Calculated properties

Mo$_6$SbS$_8$ (R$\bar{3}$), neutral interstitial oxygen atom ($\mathrm{O_{i}}$), 30-atom supercell, referenced to the pure elements by GGA-PBEsol => E$_f$ -0.56 eV
Ga$_4$N$_3$P (P3m1), neutral antisite gallium on the phosphorus sublattice ($\mathrm{Ga_{P}}$), 32-atom supercell, referenced to the pure elements by GGA-PBE => E$_f$ 1.01 eV
ordered PbSe$_{0.75}$Te$_{0.25}$ (R$\bar{3}$m), neutral selenium monovacancy ($\mathrm{V_{Se}}$) (site 2 of 2), 32-atom supercell, referenced to the pure elements by PET-OMat-S (machine-learned potential) => E$_f$ 2.21 eV
GaNi2Al (Fm-3m), neutral Al-on-Ni antisite, 32-atom cell, from the pure elements by TPSS (remark: doubtful: it includes the strain energy of another functional's geometry) => E$_f$ 1.34 eV
purple plague (AuAl$_2$) (Fm$\bar{3}$m), neutral aluminum monovacancy ($\mathrm{V_{Al}}$), Au-rich environment, 24 atoms per supercell by GGA-PBEsol => E$_f$ 1.17 eV
In4TeSeS2 (No. 156), neutral antisite In on the Se sublattice, 32 atoms per supercell, pure elements as reference by PBE+D3(BJ) => E$_f$ 2.60 eV
Ga3PAsSb (P3m1), neutral P-on-Ga antisite (next to 1 P and 3 Sb), 24-atom cell, from the pure elements by PET-OMat-S (machine-learned potential) => E$_f$ 1.53 eV
ScInN2 (Pmmn), neutral In vacancy, 32-atom cell, from the pure elements by DFT-LDA (remark: doubtful: it includes the strain energy of another functional's geometry) => E$_f$ 5.00 eV
InAl$_4$P$_3$As$_2$ (R3m), neutral antisite aluminum on the phosphorus sublattice ($\mathrm{Al_{P}}$) (next to 3 Al and 1 In), 40-atom supercell, referenced to the pure elements by revTPSS (remark: doubtful: it includes the strain energy of another functional's geometry) => E$_f$ 3.66 eV
CuSn$_3$O$_4$ (Pmm2), neutral oxygen monovacancy ($\mathrm{V_{O}}$) (next to 2 Cu and 2 Sn), 32-atom supercell, referenced to the pure elements by GGA-PBE (remark: doubtful: it includes the strain energy of another functional's geometry) => E$_f$ 2.22 eV
BiSb$_3$Se$_2$Te$_4$ (P1), neutral tellurium monovacancy ($\mathrm{V_{Te}}$) (next to 1 Bi and 5 Sb), 30-atom supercell, referenced to the pure elements by PBE+D3 (remark: doubtful: it includes the strain energy of another functional's geometry) => E$_f$ 1.64 eV
C15 ZrZn2 (Fd-3m), neutral Zr vacancy, 24-atom cell, Zn-rich by PET-MAD-S 1.6 (machine-learned potential) => E$_f$ 1.29 eV
FeI$_2$ (P$\bar{3}$m1), neutral iodine monovacancy ($\mathrm{V_{I}}$), I-rich environment, 24 atoms per supercell by optB88-vdW (remark: doubtful: it includes the strain energy of another functional's geometry) => E$_f$ 1.84 eV
B1 InN, neutral interstitial hydrogen atom ($\mathrm{H_{i}}$), In-rich environment, 32 atoms per supercell by DFT-LDA => E$_f$ 0.71 eV
GeSi5 (Imm2), neutral Si vacancy (next to 4 Si), 30-atom cell, Si-rich by GGA-PBE (remark: doubtful: it includes the strain energy of another functional's geometry) => E$_f$ 3.49 eV
MgCd$_2$Zn$_2$Te$_5$ (Cm), neutral tellurium monovacancy ($\mathrm{V_{Te}}$) (next to 1 Mg and 3 Zn), 30-atom supercell, referenced to the pure elements by GGA-PBEsol => E$_f$ 3.23 eV